Computed values

When Ca1 In2 Sr1 Tl4 in I4/mmm is calculated with r²SCAN, the photon-energy span of the hyperbolic band is 0.00 eV, the CIELAB chroma is 3, the CIE L* is 93, the a* is -1, the CIE 1976 colour parameter b* is 3 and the smallest principal value of ħω_p is 7.07 eV.
When MgAgAl in Imma is calculated with r²SCAN, the photon-energy span of the hyperbolic band is 0.00 eV, the CIELAB chroma is 1, the CIE L* is 88, the a* is 1, the CIE 1976 colour parameter b* is -1 and the smallest principal value of ħω_p is 5.34 eV.
We ran r²SCAN on Li5 Pt3 Sb3 in P6₃/mmc and found that its photon-energy span of the hyperbolic band is 0.01 eV, its CIELAB chroma is 12, its CIE L* is 73, its a* is 1, its CIE 1976 colour parameter b* is 12 and its smallest principal value of ħω_p is 2.17 eV.
When Hf2 I1 Te3 in P3m1 is calculated with r²SCAN, the photon-energy span of the hyperbolic band is 0.28 eV, the CIELAB chroma is 13, the CIE L* is 64, the a* is 6, the CIE 1976 colour parameter b* is 12 and the smallest principal value of ħω_p is 0.46 eV.
When As3 P1 in R3m is calculated with r²SCAN, the photon-energy span of the hyperbolic band is 0.00 eV, the CIELAB chroma is 3, the CIE L* is 70, the a* is 0.00, the CIE 1976 colour parameter b* is -3 and the smallest principal value of ħω_p is 1.87 eV.
When Ga1 Li1 Zn1 in P6₃/mmc is calculated with r²SCAN, the photon-energy span of the hyperbolic band is 0.00 eV, the CIELAB chroma is 3, the CIE L* is 84, the a* is 2, the CIE 1976 colour parameter b* is -2 and the smallest principal value of ħω_p is 6.43 eV.
We ran r²SCAN on B2 Ba1 Pt2 in I4/mmm and found that its photon-energy span of the hyperbolic band is 0.00 eV, its CIELAB chroma is 1, its CIE L* is 72, its a* is 1, its CIE 1976 colour parameter b* is -1 and its smallest principal value of ħω_p is 3.50 eV.
When Hf1 Sc2 Se4 in Cmmm is calculated with r²SCAN+rVV10, the photon-energy span of the hyperbolic band is 0.00 eV, the CIELAB chroma is 18, the CIE L* is 50, the a* is -8, the CIE 1976 colour parameter b* is -16 and the smallest principal value of ħω_p is 3.72 eV.
When Li3Ge in R-3m is calculated with r²SCAN, the photon-energy span of the hyperbolic band is 0.00 eV, the CIELAB chroma is 10, the CIE L* is 62, the a* is 0.00, the CIE 1976 colour parameter b* is -10 and the smallest principal value of ħω_p is 4.52 eV.
When C5 Zn1 in P-3m1 is calculated with r²SCAN+rVV10, the photon-energy span of the hyperbolic band is 0.47 eV, the CIELAB chroma is 10, the CIE L* is 57, the a* is 7, the CIE 1976 colour parameter b* is -7 and the smallest principal value of ħω_p is 0.00 eV.
When Bi1 Sb1 Te2 in P3m1 is calculated with r²SCAN, the photon-energy span of the hyperbolic band is 0.00 eV, the CIELAB chroma is 4, the CIE L* is 85, the a* is -1, the CIE 1976 colour parameter b* is -4 and the solar absorptance of a flat surface is 40 %.
We ran r²SCAN on SnSbTe in P3m1 and found that its photon-energy span of the hyperbolic band is 0.00 eV, its CIELAB chroma is 2, its CIE L* is 94, its a* is 0.00, its CIE 1976 colour parameter b* is 2 and its smallest principal value of ħω_p is 7.88 eV.
We ran r²SCAN on YPt2 in Fd-3m and found that its photon-energy span of the hyperbolic band is 0.00 eV, its CIELAB chroma is 5, its CIE L* is 84, its a* is -4, its CIE 1976 colour parameter b* is 1 and its smallest principal value of ħω_p is 3.73 eV.
When tetragonal BaNi₂As₂ in I4/mmm is calculated with r²SCAN+rVV10, the photon-energy span of the hyperbolic band is 0.00 eV, the CIELAB chroma is 7, the CIE L* is 66, the a* is 3, the CIE 1976 colour parameter b* is 7 and the smallest principal value of ħω_p is 2.86 eV.
When MgIn2Te in P4/mmm is calculated with r²SCAN+rVV10, the photon-energy span of the hyperbolic band is 0.94 eV, the CIELAB chroma is 3, the CIE L* is 83, the a* is -2, the CIE 1976 colour parameter b* is 2 and the smallest principal value of ħω_p is 0.82 eV.
We ran r²SCAN+rVV10 on NaZnSb in P4/nmm and found that its photon-energy span of the hyperbolic band is 0.05 eV, its CIELAB chroma is 6, its CIE L* is 72, its a* is -1, its CIE 1976 colour parameter b* is -6 and its solar absorptance of a flat surface is 62 %.
When Ga1 Mg1 Pt2 in Fm-3m is calculated with r²SCAN, the photon-energy span of the hyperbolic band is 0.00 eV, the CIELAB chroma is 12, the CIE L* is 75, the a* is 10, the CIE 1976 colour parameter b* is 6 and the smallest principal value of ħω_p is 7.91 eV.
When Cl4 H1 Zr4 in R3m is calculated with r²SCAN, the photon-energy span of the hyperbolic band is 0.04 eV, the CIELAB chroma is 4, the CIE L* is 65, the a* is -4, the CIE 1976 colour parameter b* is -1 and the smallest principal value of ħω_p is 0.04 eV.
We ran r²SCAN on Al2 Cu4 Pt1 in C2/m and found that its photon-energy span of the hyperbolic band is 0.00 eV, its CIELAB chroma is 12, its CIE L* is 80, its a* is 9, its CIE 1976 colour parameter b* is 9 and its smallest principal value of ħω_p is 6.09 eV.
When Ga3 Hf1 N4 in P3m1 is calculated with r²SCAN, the photon-energy span of the hyperbolic band is 0.53 eV, the CIELAB chroma is 26, the CIE L* is 51, the a* is 21, the CIE 1976 colour parameter b* is 14 and the smallest principal value of ħω_p is 0.49 eV.
When ordered Mg₀.₅Hg₀.₅ in Pm-3m is calculated with r²SCAN, the photon-energy span of the hyperbolic band is 0.00 eV, the CIELAB chroma is 14, the CIE L* is 97, the a* is -6, the CIE 1976 colour parameter b* is 12 and the smallest principal value of ħω_p is 9.79 eV.
When epsilon-dititanium nitride is calculated with r²SCAN+rVV10, the photon-energy span of the hyperbolic band is 0.00 eV, the CIELAB chroma is 4, the CIE L* is 76, the a* is -3, the CIE 1976 colour parameter b* is 2 and the smallest principal value of ħω_p is 3.17 eV.
We ran r²SCAN+rVV10 on Se4 Th2 Y1 in C2/m and found that its photon-energy span of the hyperbolic band is 0.30 eV, its CIELAB chroma is 13, its CIE L* is 46, its a* is 7, its CIE 1976 colour parameter b* is -11 and its smallest principal value of ħω_p is 1.24 eV.
When Hf1 S1 Si1 in P4/nmm is calculated with r²SCAN, the photon-energy span of the hyperbolic band is 0.35 eV, the CIELAB chroma is 2, the CIE L* is 71, the a* is -1, the CIE 1976 colour parameter b* is 2 and the smallest principal value of ħω_p is 1.24 eV.
We ran r²SCAN on L10 PdZn in P4/mmm and found that its photon-energy span of the hyperbolic band is 0.00 eV, its CIELAB chroma is 8, its CIE L* is 80, its a* is 1, its CIE 1976 colour parameter b* is 8 and its smallest principal value of ħω_p is 6.38 eV.
When Al3 Cu1 Pd2 in P-3m1 is calculated with r²SCAN, the photon-energy span of the hyperbolic band is 0.00 eV, the CIELAB chroma is 2, the CIE L* is 73, the a* is -1, the CIE 1976 colour parameter b* is -2 and the smallest principal value of ħω_p is 5.91 eV.
When Ca1 Pt2 Si1 in P6₂22 is calculated with r²SCAN, the photon-energy span of the hyperbolic band is 0.00 eV, the CIELAB chroma is 5, the CIE L* is 71, the a* is 1, the CIE 1976 colour parameter b* is -5 and the smallest principal value of ħω_p is 2.61 eV.
When Al3 Au1 Mg2 in R-3m is calculated with r²SCAN, the photon-energy span of the hyperbolic band is 0.00 eV, the CIELAB chroma is 4, the CIE L* is 89, the a* is 4, the CIE 1976 colour parameter b* is 0.00 and the smallest principal value of ħω_p is 6.44 eV.
We ran r²SCAN+rVV10 on Ba3 Hg2 Sb4 in C2/m and found that its photon-energy span of the hyperbolic band is 0.00 eV, its CIELAB chroma is 1, its CIE L* is 73, its a* is 0.00, its CIE 1976 colour parameter b* is 0.00 and its solar absorptance of a flat surface is 59 %.
We ran r²SCAN+rVV10 on ordered Hf₀.₅Zr₀.₅Cl in R3m and found that its photon-energy span of the hyperbolic band is 0.00 eV, its CIELAB chroma is 8, its CIE L* is 64, its a* is 1, its CIE 1976 colour parameter b* is -8 and its solar absorptance of a flat surface is 67 %.
We ran r²SCAN on Al1 Pt2 Sc1 in P6₃/mmc and found that its photon-energy span of the hyperbolic band is 0.00 eV, its CIELAB chroma is 7, its CIE L* is 73, its a* is 7, its CIE 1976 colour parameter b* is 1 and its smallest principal value of ħω_p is 3.85 eV.
We ran r²SCAN+rVV10 on BaMgGeH in P4/nmm and found that its photon-energy span of the hyperbolic band is 0.00 eV, its CIELAB chroma is 8, its CIE L* is 61, its a* is -3, its CIE 1976 colour parameter b* is -8 and its smallest principal value of ħω_p is 1.76 eV.